{"compound": "the reaction COH* → CO* + H* on Mo(321)", "method": "RPBE//rev-vdW-DF2", "remark": "not checked against measurements", "reaction energy (each species adsorbed separately) [eV]": -1.24}
{"compound": "reaction Ti(CH3CH(CH3)O)4* → Ti(CH3CH(CH3)O)3* + CH3CH(CH3)O* on N/Ti-terminated TiN(100)", "method": "optB88-vdW//rev-vdW-DF2", "remark": "this method puts whole depositions too far uphill", "reaction energy (each species adsorbed separately) [eV]": 1.37}
{"compound": "fluorine transfer from adsorbed TaF₄ to the N-terminated ε-TaN(101̄1) surface to form adsorbed TaF₃", "method": "rev-vdW-DF2", "remark": "this method puts whole depositions too far uphill", "reaction energy (each species adsorbed separately) [eV]": -0.59}
{"compound": "*SiHCl → *SiH + *Cl over Rh(211)", "method": "rev-vdW-DF2", "remark": "not checked against measurements", "reaction energy (each species adsorbed separately) [eV]": -1.28}